When MnTlSn [I4mm] is calculated with DFT-HSE06 (remark: doubtful: it relaxed to a cell whose proportions differ from the given one's by over 8%), the formation energy is 0.2 eV per atom. When TaZr5 [P-62m] is calculated with DFT-PBEsol, the formation energy is 0.1 eV per atom. We ran DFT-PBEsol on Au2CaBaP2 [P-3m1] and found that its formation energy is -0.9 eV per atom. We ran PET-OMat-S (machine-learned potential) on Co3IrNb2 [R-3m] and found that its formation energy is -0.2 eV per atom. When Ga2MgSe4 [I-42m] is calculated with DFT-r2SCAN, the formation energy is -0.9 eV per atom. When ScZr2Al [P4/mmm] is calculated with DFT-PBEsol, the formation energy is -0.3 eV per atom. We ran MS0 on ZnLi7 [Fm-3m] and found that its formation energy is 0.0 eV per atom. When Zr2Ag2GaAl [P-6m2] is calculated with SG4, the formation energy is -0.3 eV per atom. We ran DFT-r2SCAN on CaPdSb2O6 [R3] and found that its formation energy is -1.4 eV per atom. When W4Zn3CaO16 [P2] is calculated with DFT-PBEsol, the formation energy is -2.1 eV per atom. When BaKAuF6 [C2] is calculated with r2SCAN+D3(BJ), the formation energy is -2.5 eV per atom. We ran DFT (LDA) on BiIr2Hf2Sb [P-4m2] and found that its formation energy is -0.8 eV per atom. We ran DFT-r2SCAN on PtNiNb6 [Pm-3] and found that its formation energy is -0.3 eV per atom. When Zn3Cd2HgTe6 [P3m1] is calculated with PET-MAD-S 1.6 (machine-learned potential), the formation energy is -0.5 eV per atom. We ran MS0 on B4PAs2Sb [R3m] and found that its formation energy is 0.0 eV per atom. We ran r2SCAN+D4 on In2Ga2N3As [P3m1] and found that its formation energy is -0.2 eV per atom. We ran PET-MAD-S 1.6+D3(BJ) (machine-learned potential) on AlHgSBr [P3m1] and found that its formation energy is -1.0 eV per atom. When NaMgLaAg [F-43m] is calculated with DFT-HSE06 (remark: doubtful: it includes the strain energy of another functional's geometry), the formation energy is 0.0 eV per atom. When Ca2C [Fm-3m] is calculated with DFT (LDA), the formation energy is 0.4 eV per atom. When InZn2Mg4 [R-3m] is calculated with PET-MAD-S 1.6 (machine-learned potential), the formation energy is 0.0 eV per atom. We ran DFT-PBEsol on ZnFr2F5 [P4/mmm] and found that its formation energy is -2.3 eV per atom. We ran DFT-PBEsol on Ag2MgGeSe2Te2 [C2] and found that its formation energy is -0.3 eV per atom. We ran DFT-r2SCAN on Ni2Zr2GeSi [P4mm] and found that its formation energy is -0.8 eV per atom. We ran DFT-PBEsol on ZrHfAsP [R3m] and found that its formation energy is -1.3 eV per atom. We ran MS1 on ZnCd5Se2S2Te2 [Cm] (remark: doubtful: it includes the strain energy of another functional's geometry) and found that its formation energy is -0.6 eV per atom. We ran DFT-r2SCAN on InZnSm2 [P4/mmm] and found that its formation energy is -0.5 eV per atom. We ran OFR2 on NiAs-type BeTe and found that its formation energy is 0.1 eV per atom. We ran mBEEF on RhMgNaH6 [F-43m] and found that its formation energy is -0.3 eV per atom. When Li2Ca2BrCl5 [P1] is calculated with DFT (LDA), the formation energy is -2.3 eV per atom. When Al2B2N2SbAs [Cm] is calculated with DFT-PBEsol, the formation energy is -0.4 eV per atom. We ran DFT-r2SCAN on AuNaS2 [C2/m] (remark: doubtful: it includes the strain energy of another functional's geometry) and found that its formation energy is -0.6 eV per atom. We ran DFT-r2SCAN on GaAg3 [Pm-3m] and found that its formation energy is 0.0 eV per atom.